Computed values

Calculations on an F atom (bonded to C; one of 6 alike) of intact adsorbed hexafluoroacetylacetone (enol) on p(2×2) asymmetric-dimer reconstruction of clean Si(100) (surface coverage 0.85 nm⁻²) with r2SCAN ΔSCF on r2SCAN+rVV10 geometries (remark: not checked against measurements) yield a core-level F 1s binding-energy shift (relative to F bonded to C in gaseous Hhfac, a mean over 6 such atoms) of -1.42 eV, an initial-state part of the F 1s shift (relative to F bonded to C in gaseous Hhfac, a mean over 6 such atoms) of -0.27 eV and a final-state (screening) part of the F 1s shift (relative to F bonded to C in gaseous Hhfac, a mean over 6 such atoms) of -1.15 eV.